Simulation summary

compound & symmetry & system & functional & remark & result \\
\hline
Sn3PbSe4 & Pm-3m & neutral Se vacancy (next to 6 Sn), 32-atom cell, from the pure elements & r2SCAN meta-GGA & doubtful & defect formation energy 2.4 eV \\
ordered Sc2S1.5Se1.5 & - & substitutional Pb impurity at the Sc site (next to 4 S and 2 Se) in a sheet, 1 in 8 & DFT (PBE) & - & substitutional energy 4.2 eV \\